DFT results

| formula | symmetry | case | method | remark | defect formation energy [eV] |
|---|---|---|---|---|---|
| yttrium hexaboride (YB6) | Pm-3m | neutral interstitial carbon (C_i), 28-atom cell, Y-rich | MACE-MPA-0 (machine-learned potential) | - | 2.98 |
| strontium hafnate (SrHfO3) | Pnma | neutral vacant oxygen site (Va_O) (site 1 of 2), 40-atom cell, from the pure elements | DFT-PBEsol | - | 6.76 |
| tantalum(IV) sulfide (TaS2) | - | neutral vacant tantalum site (Va_Ta) in a sheet, 36-atom cell, S-rich | DFT-PBEsol | - | 2.94 |
| TiSi5C6 | P3m1 | neutral silicon-on-carbon antisite defect (Si_C) (site 4 of 6), 48-atom cell, from the pure elements | DFT-PBEsol | - | 3.98 |
| TaSSe | P3m1 | neutral Ta vacancy (site 4 of 4), 36-atom cell, from the pure elements | PBE+D3(BJ) | - | 4.07 |
| ordered Hf0.5Ti0.5Cl4 | P2 | neutral vacant chlorine site (Va_Cl) (site 3 of 4), 30-atom cell, from the pure elements | MACE-MPA-0+D3(BJ) (machine-learned potential) | - | 2.16 |
| orthorhombic silicon diselenide | - | neutral selenium-on-silicon antisite defect (Se_Si), 36-atom cell, Si-rich | PBE+D3(BJ) | - | 3.20 |
| ordered SrNiSi0.5Ge0.5 | Pmm2 | neutral vacant nickel site (Va_Ni) (next to 1 Ge and 2 Si), 24-atom cell, from the pure elements | SevenNet-0 (machine-learned potential) | - | 1.18 |
| beta-silicon nitride | - | neutral vacant nitrogen site (Va_N) (site 1 of 2), 42-atom cell, Si-rich | DFT-PBE | - | 3.64 |
| HfZr2TiO8 | I-4 | neutral Hf-on-Zr antisite (4-fold site), 24-atom cell, from the pure elements | AM05 | doubtful: it includes the strain energy of another functional's geometry | -0.21 |
| Hf2Ti5IrSi8 | Pm | neutral Ti vacancy (site 1 of 5), 32-atom cell, from the pure elements | DFT-PBEsol | - | 2.14 |
| D019 Mg3Sn | - | neutral magnesium self-interstitial (Mg_i), 24-atom cell, Sn-rich | PET-OMAD-S (machine-learned potential) | - | 1.79 |
| Ru2IrCuAl4 | Pmmm | neutral Al vacancy (next to 4 Cu and 4 Ru), 32-atom cell, from the pure elements | DFT-PBE | - | 2.29 |
| zinc sulphide (ZnS) | R3m | neutral vacant zinc site (Va_Zn) (site 1 of 4), 32-atom cell, Zn-rich | PET-OMat-S (machine-learned potential) | - | 3.90 |
| LiRuGa4 | P4/mmm | neutral vacant gallium site (Va_Ga), 24-atom cell, from the pure elements | DFT-PBE | - | 1.26 |
| SnSi5Ge6 | Pmm2 | neutral tin self-interstitial (Sn_i), 24-atom cell, from the pure elements | DFT-PBEsol | - | 2.80 |
| Ge3Si3N8 | P-6 | neutral H interstitial, 28-atom cell, from the pure elements | WC | doubtful: it includes the strain energy of another functional's geometry | 2.45 |
| Hf5CN4 | R-3m | neutral vacant hafnium site (Va_Hf) (site 3 of 3), 30-atom cell, from the pure elements | PW91 | doubtful: it includes the strain energy of another functional's geometry | 1.74 |
| Pb3ZrTi2O9 | Cm | neutral vacant titanium site (Va_Ti) (6-fold site), 30-atom cell, from the pure elements | DFT-PBEsol | - | 12.13 |
| ordered YSc0.5In0.5N2 | I-4m2 | neutral yttrium-on-scandium antisite defect (Y_Sc), 32-atom cell, from the pure elements | PET-OMAD-S (machine-learned potential) | - | 0.22 |
| ordered CdSe0.2Te0.8 | Cm | neutral vacant cadmium site (Va_Cd) (site 3 of 5), 30-atom cell, from the pure elements | DFT (LDA) | doubtful: it includes the strain energy of another functional's geometry | 2.87 |
| Ta2NbC3 | P-3m1 | neutral Nb vacancy, 24-atom cell, from the pure elements | DFT-PBEsol | doubtful: it includes the strain energy of another functional's geometry | 4.93 |
| HfTa4C5 | C2/m | neutral O interstitial, 30-atom cell, from the pure elements | DFT-PBEsol | - | 1.80 |
| TaNbN | P31m | neutral interstitial hydrogen (H_i), 27-atom cell, from the pure elements | MACE-MPA-0 (machine-learned potential) | - | -0.31 |